Simulation summary

| Crystal | Symmetry | Case | Method | Remark | γ_surf [J/m2] |
|---|---|---|---|---|---|
| Au₂Nd₂Pd(11-3) surface | C2/m | - | DFT-r2SCAN | - | 0.95 |
| CrCuS₂(10-17) surface | R3m | - | DFT-r2SCAN | may be polar | 0.79 |
| cadmium thiogallate (CdGa₂S₄) | - | (211) surface | r²SCAN+rVV10 | - | 0.72 |
| LaMg₂Ni₉(11-20) surface | R-3m | - | DFT-r2SCAN | - | 1.81 |